DFT results

Within r²SCAN, zirconium ditelluride in P-3m1 is found to have an rms Fermi velocity of 4.95 10⁵ m/s, an a-axis plasma frequency of 2.64 eV, a plasma frequency along the b axis of 2.64 eV and a c-axis plasma energy ħω_p of 1.53 eV.
Within r²SCAN, Ir2InB2 in I4/mmm is found to have an rms Fermi velocity of 3.74 10⁵ m/s, an a-axis plasma frequency of 3.30 eV, a plasma frequency along the b axis of 3.30 eV and a c-axis plasma energy ħω_p of 2.94 eV.
Within r²SCAN, ScRh2Sn2 in Pmmn is found to have an rms Fermi velocity of 5.95 10⁵ m/s, an a-axis plasma frequency of 4.05 eV, a plasma frequency along the b axis of 4.50 eV and a c-axis plasma energy ħω_p of 2.59 eV.
NiIr3Si2 in P-4m2 was studied in r²SCAN, where its rms Fermi velocity equals 6.97 10⁵ m/s, its a-axis plasma frequency equals 7.09 eV, its plasma frequency along the b axis equals 7.09 eV and its c-axis plasma energy ħω_p equals 6.41 eV.
Within r²SCAN, ScRu6P4 in P-6m2 is found to have an rms Fermi velocity of 3.51 10⁵ m/s, an a-axis plasma frequency of 2.04 eV, a plasma frequency along the b axis of 2.04 eV and a c-axis plasma energy ħω_p of 4.45 eV.
C54 TiGe2 in Fddd was studied in r²SCAN, where its rms Fermi velocity equals 6.84 10⁵ m/s, its a-axis plasma frequency equals 5.18 eV, its plasma frequency along the b axis equals 5.00 eV and its c-axis plasma energy ħω_p equals 4.91 eV.
Within r²SCAN, AgBi3 in Imm2 is found to have an rms Fermi velocity of 9.27 10⁵ m/s, an a-axis plasma frequency of 7.07 eV, a plasma frequency along the b axis of 4.85 eV and a c-axis plasma energy ħω_p of 5.42 eV.
Within r²SCAN, Ni3Hg2S2 in R-3m is found to have an rms Fermi velocity of 4.35 10⁵ m/s, an a-axis plasma frequency of 4.04 eV, a plasma frequency along the b axis of 4.04 eV and a c-axis plasma energy ħω_p of 2.39 eV.
Y3AgAl3 in C2/m was studied in r²SCAN, where its rms Fermi velocity equals 3.07 10⁵ m/s, its a-axis plasma frequency equals 2.50 eV, its plasma frequency along the b axis equals 3.01 eV and its c-axis plasma energy ħω_p equals 1.90 eV.
RuIr3 in I4/mmm was studied in r²SCAN, where its rms Fermi velocity equals 7.83 10⁵ m/s, its a-axis plasma frequency equals 9.91 eV, its plasma frequency along the b axis equals 9.91 eV and its c-axis plasma energy ħω_p equals 9.71 eV.
Within r²SCAN, MnP-type palladium monosilicide in Pnma is found to have an rms Fermi velocity of 8.15 10⁵ m/s, an a-axis plasma frequency of 6.02 eV, a plasma frequency along the b axis of 5.25 eV and a c-axis plasma energy ħω_p of 4.98 eV.
Nb3Te2 in I4/mmm was studied in r²SCAN, where its rms Fermi velocity equals 5.50 10⁵ m/s, its a-axis plasma frequency equals 4.90 eV, its plasma frequency along the b axis equals 4.90 eV and its c-axis plasma energy ħω_p equals 1.22 eV.
Within r²SCAN, Ta2Co in I4/mcm is found to have an rms Fermi velocity of 3.15 10⁵ m/s, an a-axis plasma frequency of 3.63 eV, a plasma frequency along the b axis of 3.63 eV and a c-axis plasma energy ħω_p of 3.54 eV.
CaIrB in Cmce was studied in r²SCAN, where its rms Fermi velocity equals 4.42 10⁵ m/s, its a-axis plasma frequency equals 1.33 eV, its plasma frequency along the b axis equals 3.28 eV and its c-axis plasma energy ħω_p equals 3.64 eV.
YAu8Al4 in I4/mmm was studied in r²SCAN, where its rms Fermi velocity equals 7.00 10⁵ m/s, its a-axis plasma frequency equals 4.62 eV, its plasma frequency along the b axis equals 4.62 eV and its c-axis plasma energy ħω_p equals 5.92 eV.
Within r²SCAN, Ti3Ag in P4/nmm is found to have an rms Fermi velocity of 2.93 10⁵ m/s, an a-axis plasma frequency of 3.93 eV, a plasma frequency along the b axis of 3.93 eV and a c-axis plasma energy ħω_p of 2.83 eV.
Within r²SCAN, RuBe4 in Cmcm is found to have an rms Fermi velocity of 6.58 10⁵ m/s, an a-axis plasma frequency of 6.38 eV, a plasma frequency along the b axis of 4.45 eV and a c-axis plasma energy ħω_p of 6.16 eV.
Within r²SCAN, Y2Ga3 in Cmcm is found to have an rms Fermi velocity of 4.60 10⁵ m/s, an a-axis plasma frequency of 3.16 eV, a plasma frequency along the b axis of 1.98 eV and a c-axis plasma energy ħω_p of 3.93 eV.
Within r²SCAN, V2B in I4/mcm is found to have an rms Fermi velocity of 3.36 10⁵ m/s, an a-axis plasma frequency of 3.40 eV, a plasma frequency along the b axis of 3.40 eV and a c-axis plasma energy ħω_p of 5.17 eV.
D019 Ti3Ga in P6_3/mmc was studied in r²SCAN, where its rms Fermi velocity equals 2.52 10⁵ m/s, its a-axis plasma frequency equals 1.96 eV, its plasma frequency along the b axis equals 1.96 eV and its c-axis plasma energy ħω_p equals 3.16 eV.
Sr2Au3Sb in Imm2 was studied in r²SCAN, where its rms Fermi velocity equals 8.14 10⁵ m/s, its a-axis plasma frequency equals 4.06 eV, its plasma frequency along the b axis equals 0.86 eV and its c-axis plasma energy ħω_p equals 4.80 eV.
delta-molybdenum mononitride in P6_3mc was studied in r²SCAN, where its rms Fermi velocity equals 3.71 10⁵ m/s, its a-axis plasma frequency equals 3.25 eV, its plasma frequency along the b axis equals 3.25 eV and its c-axis plasma energy ħω_p equals 3.60 eV.
Within r²SCAN, SrPtIn2 in Cmcm is found to have an rms Fermi velocity of 6.37 10⁵ m/s, an a-axis plasma frequency of 4.28 eV, a plasma frequency along the b axis of 3.39 eV and a c-axis plasma energy ħω_p of 4.86 eV.
Within r²SCAN, δ-tantalum nitride in Fm-3m is found to have an rms Fermi velocity of 11.00 10⁵ m/s, an a-axis plasma frequency of 10.51 eV, a plasma frequency along the b axis of 10.51 eV and a c-axis plasma energy ħω_p of 10.51 eV.
Within r²SCAN, rock-salt ScSe in Fm-3m is found to have an rms Fermi velocity of 6.86 10⁵ m/s, an a-axis plasma frequency of 6.03 eV, a plasma frequency along the b axis of 6.03 eV and a c-axis plasma energy ħω_p of 6.03 eV.
CaYZn4 in Imm2 was studied in r²SCAN, where its rms Fermi velocity equals 5.09 10⁵ m/s, its a-axis plasma frequency equals 4.81 eV, its plasma frequency along the b axis equals 4.00 eV and its c-axis plasma energy ħω_p equals 4.13 eV.
MgAg6In2 in P4_2/mnm was studied in r²SCAN, where its rms Fermi velocity equals 11.44 10⁵ m/s, its a-axis plasma frequency equals 7.10 eV, its plasma frequency along the b axis equals 7.10 eV and its c-axis plasma energy ħω_p equals 6.95 eV.
IrAl3 in P6_3/mmc was studied in r²SCAN, where its rms Fermi velocity equals 5.52 10⁵ m/s, its a-axis plasma frequency equals 3.36 eV, its plasma frequency along the b axis equals 3.36 eV and its c-axis plasma energy ħω_p equals 3.60 eV.
Within r²SCAN, Nb4AlC2 in P6_3/mmc is found to have an rms Fermi velocity of 3.88 10⁵ m/s, an a-axis plasma frequency of 4.63 eV, a plasma frequency along the b axis of 4.63 eV and a c-axis plasma energy ħω_p of 2.28 eV.
Within r²SCAN, SrPtCd in Pnma is found to have an rms Fermi velocity of 6.55 10⁵ m/s, an a-axis plasma frequency of 3.77 eV, a plasma frequency along the b axis of 4.29 eV and a c-axis plasma energy ħω_p of 3.87 eV.
Sc3HfN4 in Cmmm was studied in r²SCAN, where its rms Fermi velocity equals 8.80 10⁵ m/s, its a-axis plasma frequency equals 5.23 eV, its plasma frequency along the b axis equals 5.02 eV and its c-axis plasma energy ħω_p equals 5.22 eV.
Zr4RhAg in P4/mmm was studied in r²SCAN, where its rms Fermi velocity equals 4.01 10⁵ m/s, its a-axis plasma frequency equals 3.97 eV, its plasma frequency along the b axis equals 3.97 eV and its c-axis plasma energy ħω_p equals 2.59 eV.